Calculations on Sn5Te6 (C2/m) (temperature: 300) with PBEsol yield a share of the heat-carrying phonons' scattering that is by four-phonon collisions at 300 K by the Boltzmann equation in PBEsol of 13.0 % and a free path beyond which half of the heat is carried at 300 K by the Boltzmann equation in PBEsol of 12.9 nm.

With PBEsol, we obtain for Cu2CdSnSeS3 (Cm) (temperature: 300) a share of the heat-carrying phonons' scattering that is by four-phonon collisions at 300 K by the Boltzmann equation in PBEsol of 19.1 % and a free path beyond which half of the heat is carried at 300 K by the Boltzmann equation in PBEsol of 191.9 nm.

Calculations on MgHg2Se3 (Imm2) (temperature: 300) with PBEsol yield a share of the heat-carrying phonons' scattering that is by four-phonon collisions at 300 K by the Boltzmann equation in PBEsol of 36.0 % and a free path beyond which half of the heat is carried at 300 K by the Boltzmann equation in PBEsol of 40.3 nm.

Calculations on Ca2Ga4Si5O18 (Cccm) (temperature: 300) with PBEsol yield a share of the heat-carrying phonons' scattering that is by four-phonon collisions at 300 K by the Boltzmann equation in PBEsol of 26.3 % and a free path beyond which half of the heat is carried at 300 K by the Boltzmann equation in PBEsol of 42.4 nm.